Ti3VSi3Ge (space group Pm), -1% biaxial strain in the (010) plane by DFT (PBEsol) → lattice constant a 4.246 Å, lattice constant b 3.568 Å, lattice constant c 7.407 Å, density 5.207 g/cm³, mean distance to the nearest neighbour 2.547 Å, shortest distance from V to its first shell of neighbours 2.485 Å
ZrTiSn2S8 (space group C2/m) by r2SCAN meta-GGA → lattice constant a 12.50 Å, lattice constant b 7.334 Å, lattice constant c 7.185 Å, density 3.820 g/cm³, mean distance to the nearest neighbour 2.500 Å, β of the conventional cell 123.3 °
Cu3Se2 (space group Cmm2) by r2SCAN meta-GGA → lattice constant a 8.955 Å, lattice constant b 8.956 Å, lattice constant c 4.327 Å, density 6.671 g/cm³, mean distance to the nearest neighbour 2.435 Å, shortest distance from Cu to its first shell of neighbours 2.414 Å [lab value: Cu3Se2 (umangite, tetragonal, P-421m): density = 6.604 g/cm³ (298 K, natural mineral)]
BiPd (space group P63/mmc), +0.8% uniaxial strain along [1-100] by DFT (PBEsol) → lattice constant a 4.283 Å, lattice constant c 5.606 Å, density 11.84 g/cm³, mean distance to the nearest neighbour 2.819 Å, shortest distance from Pd to its first shell of neighbours 2.803 Å, longest distance from Pd to its first shell of neighbours 2.839 Å [lab value: unstrained BiPd (sobolevskite, P63/mmc): a = 4.23, c = 5.69 Å, density = 11.88 g/cm³ (X-ray density)]
SiSn (space group R3m), -1.5% biaxial strain in the (0001) plane by DFT (PBEsol) → lattice constant a 4.150 Å, lattice constant c 42.22 Å, density 4.644 g/cm³, mean distance to the nearest neighbour 2.508 Å, shortest distance from Sn to its first shell of neighbours 2.562 Å, longest distance from Sn to its first shell of neighbours 2.802 Å
SiO2 (space group Fddd), +0.5% uniaxial strain along [100] by DFT (PBEsol) → lattice constant a 4.762 Å, lattice constant b 9.480 Å, lattice constant c 14.76 Å, density 2.396 g/cm³, mean distance to the nearest neighbour 1.617 Å, shortest distance from O to its first shell of neighbours 1.611 Å [lab value: unstrained SiO2 (hexagonal quartz-like): density = 2.65 g/cm³]
MgGeN2 (space group R-3m) by r2SCAN meta-GGA → lattice constant a 2.960 Å, lattice constant c 14.86 Å, density 5.518 g/cm³, mean distance to the nearest neighbour 2.075 Å [lab value: MgGeN2 (Pna21): density = 4.41 g/cm³ (X-ray density, X-ray powder diffraction)]
Ba2SrZr2Nb2O12 (space group R-3m) by DFT (PBEsol) → lattice constant a 5.791 Å, lattice constant c 27.95 Å, density 5.662 g/cm³, mean distance to the nearest neighbour 2.146 Å
FeCo2CSn (space group P4/mmm) by DFT (PBE) → lattice constant a 3.839 Å, lattice constant c 3.894 Å, density 8.806 g/cm³, mean distance to the nearest neighbour 2.084 Å, shortest distance from Fe to its first shell of neighbours 1.947 Å, longest distance from Fe to its first shell of neighbours 1.947 Å
Cs6ZnSnS6 (space group Cm), +1.2% biaxial strain in the (100) plane by DFT (PBEsol) → lattice constant a 9.077 Å, lattice constant b 13.84 Å, lattice constant c 8.274 Å, density 3.873 g/cm³, mean distance to the nearest neighbour 2.782 Å, shortest distance from Sn to its first shell of neighbours 2.390 Å
WTiS4 (space group Imma) by r2SCAN meta-GGA → lattice constant a 6.658 Å, lattice constant b 6.998 Å, lattice constant c 9.637 Å, density 5.325 g/cm³, mean distance to the nearest neighbour 2.415 Å, shortest distance from S to its first shell of neighbours 2.411 Å
Pt3Ni5Si4 (space group P3m1) by DFT (PBEsol) → lattice constant a 3.905 Å, lattice constant c 11.15 Å, density 11.17 g/cm³, mean distance to the nearest neighbour 2.350 Å, shortest distance from Si to its first shell of neighbours 2.253 Å, longest distance from Si to its first shell of neighbours 2.904 Å
Lu2Mn5Ga9 (space group I4/mmm) by DFT (PBE) → lattice constant a 6.183 Å, lattice constant c 13.29 Å
Ta2WCN2 (space group Pm), +3.6% uniaxial strain along [001] by r2SCAN meta-GGA → lattice constant a 5.168 Å, lattice constant b 2.877 Å, lattice constant c 5.424 Å, density 14.03 g/cm³, mean distance to the nearest neighbour 2.091 Å, shortest distance from W to its first shell of neighbours 2.149 Å
LaYAl2O6 (space group I-42m), at 1.5 GPa by DFT (PBE) → lattice constant a 5.304 Å, lattice constant c 7.588 Å, density 5.878 g/cm³, mean distance to the nearest neighbour 2.008 Å, mean distance from the Y site to its 4 nearest neighbours 2.345 Å
Na2TlIn (space group F-43m) by DFT (PBE) → lattice constant a 7.571 Å, density 5.589 g/cm³, mean distance to the nearest neighbour 3.278 Å
InGaNSb (space group P3m1), +1% biaxial strain in the (0001) plane by DFT (PBEsol) → lattice constant a 3.909 Å, lattice constant c 6.558 Å, density 6.128 g/cm³, mean distance to the nearest neighbour 2.189 Å, shortest distance from N to its first shell of neighbours 1.933 Å, longest distance from N to its first shell of neighbours 1.933 Å
Ge2C3 (space group R3m), -2.25% biaxial strain in the (0001) plane by r²SCAN+rVV10 → lattice constant a 2.808 Å, lattice constant c 46.68 Å, density 5.665 g/cm³, mean distance to the nearest neighbour 1.762 Å, shortest distance from Ge to its first shell of neighbours 1.842 Å, longest distance from Ge to its first shell of neighbours 2.500 Å
RhRu2Al6 (space group C2/m), at 15 GPa by DFT (PBE) → lattice constant a 8.028 Å, lattice constant b 5.753 Å, lattice constant c 6.411 Å, density 5.584 g/cm³, mean distance to the nearest neighbour 2.455 Å, mean distance from the Ru site to its 10 nearest neighbours 2.531 Å
Hf2ZrTiO8 (space group C222), +1.5% biaxial strain in the (001) plane by DFT (PBEsol) → lattice constant a 5.640 Å, lattice constant b 10.50 Å, lattice constant c 5.463 Å, density 6.405 g/cm³, mean distance to the nearest neighbour 2.006 Å, shortest distance from Ti to its first shell of neighbours 1.954 Å
SnSi3CGe3 (space group Pmm2) by r2SCAN meta-GGA → lattice constant a 3.759 Å, lattice constant b 7.710 Å, lattice constant c 5.349 Å, density 4.638 g/cm³, mean distance to the nearest neighbour 2.218 Å, shortest distance from Sn to its first shell of neighbours 2.541 Å
Pt3NiGeSi3 (space group Pm) by DFT (PBEsol) → lattice constant a 5.490 Å, lattice constant b 3.567 Å, lattice constant c 5.906 Å, density 11.50 g/cm³, mean distance to the nearest neighbour 2.380 Å, β of the conventional cell 90.06 °
NaCl-type LuN by r2SCAN meta-GGA → lattice constant a 4.750 Å, density 11.71 g/cm³, mean distance to the nearest neighbour 2.375 Å [lab value: a = 4.753 Å (NaCl type), density = 11.6 g/cm³]
In2B3P5 (space group Fmm2), at 0.5 GPa by rev-vdW-DF2 → lattice constant a 6.687 Å, lattice constant b 17.96 Å, lattice constant c 6.272 Å, density 3.677 g/cm³, mean distance to the nearest neighbour 1.982 Å, mean distance from the P site to its first shell of neighbours 1.900 Å